compound  space group  system  method  remark  result
Sr2MgGa3Sn4  C222  Zn substituting for Sn (site 1 of 3), 1 in 12  r²SCAN  -  energy of substitution -0.29 eV
YLu2ScO6  R3  -  HSE06  -  calculated largest eigenvalue gap in the neighborhood of the Fermi level 6.193 eV; calculated HOMO-LUMO gap 6.193 eV
cubic RhSbV  #216  neutral Rh vacancy (Vac_Rh), simulation box of 24 atoms  AM05  -  average DOS within approximately ±0.4 eV of the Fermi level 0.801 states/eV per atom; spin polarisation of the electronic states near the Fermi level 67.56 %; total magnetic moment per cell 8.998 μ_B; largest local spin magnetic moment μ_spin 1.946 μ_B
Nb2VRu6Zn3  Immm  -  HSE06  -  atomic volume 14.0 Å³/atom
hexagonal CuHfZn  #187  -  HSE06  -  average DOS within approximately ±0.2 eV of the Fermi level 0.615 states/eV per atom; Fermi velocity averaged over the Fermi surface 5.464 10⁵ m/s
Ti2CAs  P63/mmc  -  AM05  -  formation energy per atom -0.98 eV per atom
NaCl-type NpP  -  Np-site Nb (Nb_Np), sublattice concentration 1/16  MACE-MPA-0 (machine-learned potential)  -  energy of substitution 0.18 eV
tetragonal GaIn2Mg  #119  -  r2SCAN+D4  doubtful: it includes the strain energy of another functional's geometry  formation energy per atom -0.03 eV per atom